Computed values

According to AM05, HfIr3 in Pm-3m has an electronic DOS in a window of about ±0.2 eV centered on the Fermi energy of 0.679 states/eV per atom and an average Fermi velocity of 5.102 10⁵ m/s.
At the r2SCAN+SOC level, CaRhP in P63/mmc shows an electronic DOS in a window of about ±0.2 eV centered on the Fermi energy of 0.659 states/eV per atom.
At the LDA (VWN)+SOC level, ZnMoPt6 in P4/mmm (on the lattice of MgMoPt6) shows an electronic DOS in a window of about ±0.2 eV centered on the Fermi energy of 0.667 states/eV per atom.
At the r²SCAN level, IrSb in P63/mmc shows an electronic DOS in a window of about ±0.2 eV centered on the Fermi energy of 0.451 states/eV per atom and an average Fermi velocity of 7.808 10⁵ m/s.
According to r2SCAN-L, LaAu2Zn2 in I4/mmm (+1.5% uniaxial strain along [001], other dimensions held) has an electronic DOS in a window of about ±0.2 eV centered on the Fermi energy of 0.592 states/eV per atom.
According to HISS, Sc2ZrO in Cmmm has an electronic DOS in a window of about ±0.2 eV centered on the Fermi energy of 0.531 states/eV per atom and an average Fermi velocity of 4.478 10⁵ m/s.
According to TM, VTaGe4 in C2/m (at 20 GPa) (remark: doubtful: the cell isn't fully relaxed) has an electronic DOS in a window of about ±0.2 eV centered on the Fermi energy of 0.301 states/eV per atom.
According to r²SCAN, Ti2Al in P63/mmc (on the lattice of Ti2Sn) has an electronic DOS in a window of about ±0.2 eV centered on the Fermi energy of 1.212 states/eV per atom.
According to r2SCAN+SOC, InGa2AsSb2 in P3m1 has an electronic DOS in a window of about ±0.2 eV centered on the Fermi energy of 0.040 states/eV per atom.
At the HSE06 level, CaAu2Ag2 in I4/mmm shows an electronic DOS in a window of about ±0.2 eV centered on the Fermi energy of 0.311 states/eV per atom.
At the v2-sregTM level, WMo2Ta in P4/mmm (on the lattice of WMo2Cr) shows an electronic DOS in a window of about ±0.2 eV centered on the Fermi energy of 0.432 states/eV per atom and an average Fermi velocity of 7.866 10⁵ m/s.
According to r2SCAN+SOC, PdAu2Sn4 in R-3m (+1% uniaxial strain along [0001]) has an electronic DOS in a window of about ±0.2 eV centered on the Fermi energy of 0.401 states/eV per atom, a total energy per atom referenced to zero strain of 0.470 meV per atom and an axial stress under uniaxial loading (tensile positive) of 0.752 GPa.